Crystal, Symmetry, Theory, Formation enthalpy [eV atom⁻¹]
Zr₃Pt₂N₂, R3̄m, DFT (r2SCAN), -1.31
KCu₉, P3̄, r2SCAN+rVV10, 0.08